orthorhombic NbTi3C2Si2 in No. 25, -0.5% biaxial strain in the (010) plane; optB88-vdW; cell volume per atom: 13.9 Å³/atom